First-principles data

LDA on r2SCAN geometries predicts that glide on (112) with slip vector 1/2[11-1] in cubic ruthenium monosilicide (RuSi) in Pm-3m (remark: not checked against measurements; the energy rises all the way to the end) has a γ_usf with in-plane atomic positions held fixed and relaxation along the plane normal of 1908 mJ/m². LAK on r2SCAN geometries gives an In atom (bonded to 5 O at 2.08 to 2.27 Å) in amorphous indium gallium zinc oxide with an atomic ratio of In:Ga:Zn = 3:1:2 (quenched sample no. 7, free of defects) (remark: such values missed their lab check, which had only other elements; a learned potential made the glass) a QCC C_Q for In-115 of -203 MHz. r2SCAN ΔSCF gives an added O atom (bonded to 5 Ti at 2.10 to 2.24 Å; in the electrode's outer plane) at O on N's site (in the electrode's outer plane) in a stack of monoclinic HfO2(010) between TiN(001) electrodes with 3.7 more O per nm² (remark: atoms' shifts narrowly missed their lab check; one small model of the interface; the shift's zero is unsure by a few tenths of an eV) an O 1s binding energy minus its mean over atoms 3 to 5.5 Å from the metal in monoclinic HfO2(010) without the defect of -0.24 eV. CCSD(T)//ωB97X-D3(BJ) predicts that the gas-phase dissociative ionization e⁻ + SnF2(NH2) → SnF(NH2) + F⁺ + 2 e⁻ (remark: not checked against measurements) has a thermochemical threshold Eth(0 K) of 20.23 eV. scalar-relativistic CCSD(T) gives an isolated Br⁰–Ru⁰ atom pair (lowest-energy electronic solution found, head-on encounter, energy as ECM) (remark: not checked against measurements) a classical turning point at 1000 eV of 0.639 angstrom and a classical turning point at 3000 eV of 0.4604 angstrom. rev-vdW-DF2//r2SCAN+rVV10 gives the reaction O-H* + MoO2Cl2 → O-MoO2Cl* + HCl at a full inhibitor layer of methanethiol (bound by MeSH + OH* → CH3S* + H2O; 4.5 per nm²), less one molecule per cell, on amorphous Al2O3 with 7.2 OH per 100 Å² of surface (1.11 nm² of surface per supercell) (remark: not checked against measurements; an unconfirmed saddle; one patch of a glass that a learned potential made; the slab has a lower form) a ΔETS (vs. separated reactants) of 0.14 eV and an Ea from the adsorbed state of 1.34 eV. PBE0-D3(BJ)/SMD//B3LYP-D4 with 12 explicit outer waters gives the reaction C3H5N2⁺(aq) ⇌ C3H4N2(aq) + H⁺(aq) (ligand, in any protonation state: imidazole) (remark: the method's mean absolute error on like measurements is 1.6 log units) a negative base-10 logarithm of the acid dissociation constant at 25 °C of 5.4. optB88-vdW//rev-vdW-DF2 predicts that the Ti(CH3CH(CH3)O)(NH2) adsorbate on the (N,Ti)-terminated TiN(100) slab (remark: the same calculation in rev-vdW-DF2 missed its lab check) has a ΔE_form, energy zero set by solid Ti and CH4, H2O, NH3 and H2 gases of -0.88 eV. HSE06+rVV10 on r2SCAN+rVV10 geometries predicts that free-standing monolayer h-BN with a Stone-Wales defect and one adsorbed Ga atom (at the site where it settles coming from above, 72 atoms per repeat unit of the sheet) (remark: the atom heals the defect) has a highest occupied level relative to vacuum on the atom side of -3.70 eV and a LUMO energy referenced to vacuum at the atom-bearing face of -2.37 eV. DFT-PBEsol gives Zr-doped Pca21 HfO2, 25% of cation sites, with (100)-layered dopants occupying adjacent cation planes in sequence (σ = 0, Hf24Zr8O64 simulation cell, monodomain, direction 1 = longest axis, direction 3 = +P defined from the fluorite structure) (remark: not checked against measurements) an elastic stiffness constant C11 of 389 GPa, an elastic stiffness constant C22 of 394 GPa, an elastic stiffness constant C33 of 383 GPa, an elastic stiffness constant C23 of 130 GPa, an elastic stiffness constant C13 of 118 GPa and an elastic stiffness constant C12 of 153 GPa. B2GP-PLYP-D3(BJ)//ωB97X-D3(BJ) gives gaseous MoMeF (name: fluoro(methyl)molybdenum) (remark: not checked against measurements; a ground state's spin is unsure) an adiabatic electron affinity of 0.95 eV and a negative-ion vertical detachment energy of 1.90 eV. DFT-r2SCAN predicts that an O atom (bonded to 2 In and 1 Zn; to 2 In, 1 Ga and 1 Zn without the defect; 2.59 Å from the defect) at interstitial H (charge +1; as a hydroxyl; nearest metals Ga at 2.5 Å, In at 2.7 Å, In at 3.0 Å, In at 3.3 Å and Zn at 3.5 Å) in amorphous In-Ga-Zn oxide (In:Ga:Zn = 2:1:1) (remark: not checked against measurements; a learned potential made the glass; without the cell's charged background, about 0.2 eV higher per unit of positive charge; with the core hole its sign may differ) has an O 1s binding energy shift in the initial-state approximation, relative to the O mean in the pristine film of -0.25 eV and an O 1s BE shift (initial state only, same atom, defective minus pristine) of -0.02 eV. harmonic transition-state theory on r2SCAN+rVV10//rev-vdW-DF2 gives the surface reaction CH2CC(ad) → CH2(ad) + C2(ad) on Si-terminated MoSi2(10-11) (hexagonal phase) (remark: the same calculation in rev-vdW-DF2 missed its lab check on barriers; the surface itself rearranges; the barrier may be too low, as DFT didn't follow the whole path) a log10(kf/s⁻¹) at 200 °C of 3.2, a log10(kf/s⁻¹) at 300 °C of 4.9, a log10(kf/s⁻¹) at 400 °C of 6.1 and a 300 °C reverse rate constant per site at unit coverages, log10(k/s⁻¹) of 5.0. PBEsol ΔSCF on r2SCAN geometries gives Sn_Ga-Li_Zn in monoclinic indium gallium zinc oxide (InGaZnO4) in P2/m (Ga and Zn ordered in rows, charge 0, atom: Sn with 5 O at 1.97 to 2.08 Å, part of the defect) (remark: such values missed their lab check, which had only other elements) a Sn 3d core-level binding energy shift relative to substitutional Sn on the Ga site in charge state +1 of -0.45 eV. binary-encounter-Bethe (BEB) theory on Hartree-Fock orbitals with an ωB97M-V threshold gives gaseous Pt(CO)2(CNMe) (name: dicarbonyl(methyl isocyanide)platinum) (remark: not checked against measurements; Hartree-Fock's electronic state may differ from DFT's) a peak electron-impact total ionization cross section (TICS) of 17.6 Å² and an electron energy at the ionization cross section maximum of 84 eV. r2SCAN + T-matrix and Boltzmann transport predicts that Er on Mg's site in MgO in Fm-3m (charge +1, no free-carrier scattering) (remark: this method missed its lab check on dopants that give free carriers; the defect's scattering is probably a little low) has a kL (300 K, defect conc. 1e17 cm⁻³) of 53.7 W/mK, a lattice thermal conductivity at 300 K for a defect concentration of 1 × 10¹⁸ cm⁻³ of 53.4 W/mK, a κL at 300 K with 1 × 10¹⁹ defects/cm³ of 50.4 W/mK, a phonon thermal conductivity at 300 K and a defect density of 1 × 10²⁰ cm⁻³ of 36.8 W/mK and a lattice thermal conductivity κL (300 K, 1e21 defects/cm³) of 14.4 W/mK. transition-state theory on rev-vdW-DF2//r2SCAN+rVV10 predicts that the reaction RuO4 → RuO3* + O* at a full inhibitor layer of acetylacetone (enol) (bound by Hacac → C5H7O2* + ½ H2; 2.5 per nm²), less one molecule per cell, on bare Ru(0001) (1.57 nm² cell, gas at 10 Pa) (remark: not checked against measurements; with estimated vibrations) has a log10 of the reactive sticking coefficient at 250 °C of 0.0. r2SCAN + SOC predicts that orthorhombic tungsten digermanide (WGe2) in Pnma (relaxed using the r2SCAN functional, b the shortest axis and c the longest) has a mean Fermi velocity vF of 3.43 ×10⁵ m/s. HSE06 ΔSCF on r2SCAN geometries gives Na_i-Ge_Si in diamond cubic elemental silicon in Fd-3m (charge +1, atom: Na with 1 Ge at 2.51 Å and 9 Si at 2.51 to 2.79 Å, part of the defect) (remark: such values missed their lab check, which had only other elements; one k-point can split like atoms by about 0.3 eV) a Na 1s BE shift referenced to the Na_i defect with charge +1 of 0.02 eV. PW6B95-D3(BJ)//ωB97X-D3(BJ) gives the oxidative addition IrCl(CO)3(g) + NH3(g) → IrH(NH2)Cl(CO)3(g) (remark: the same calculation in ωB97M-V missed its lab check on transition metals' reaction enthalpies) an enthalpy change from reactants to products at 298 K of 73.3 kJ mol⁻¹. rev-vdW-DF2 gives a single Mo adatom on bare rutile TiO2(110) (unreacted with the surface) (remark: the same calculation in r2SCAN+rVV10 missed its lab check; depends on the slab's thickness) a binding energy relative to the free atom (positive = bound) of 3.04 eV. rev-vdW-DF2 gives a single Si adatom on bare AlN(10-10) (remark: the same calculation in r2SCAN+rVV10 missed its lab check on barriers) a minimum activation energy for surface diffusion by hopping of 0.077 eV and an adatom migration barrier for hopping in the second most favorable direction of 1.941 eV. r2SCAN+rVV10 predicts that a surface Mo atom (bonded to H and 10 Mo, and to 2 C of the adsorbate; 0.1 Å above the adsorbate-free surface's top heavy atom) beside reacted AlEt3 (split into C4H10Al (on Mo) and C2H5 (on Mo)) on bare Mo(110) (coverage 0.89 per nm²) (remark: other products may be lower) has an interatomic distance between bonded Mo and H atoms of 2.02 angstrom, a minimum bond distance r_min(Mo–Mo) of 2.72 angstrom, a d_max(Mo–Mo) of 3.18 angstrom, a min. Mo-C bond length (C in adsorbate) of 2.31 angstrom and a longest surface–adsorbate Mo–C bond of 2.50 angstrom. DFT-HSE06 predicts that a vacancy of S beside a vacancy of S in the same plane in free-standing monolayer 1T-SnS2 (remark: the same atoms are lower as another defect; not checked against measurements) has a neutral formation energy referenced to α-S of 3.20 eV, a formation energy of the neutral defect under Sn-rich conditions of 1.84 eV and a formation energy of the neutral defect under S-rich conditions of 3.20 eV.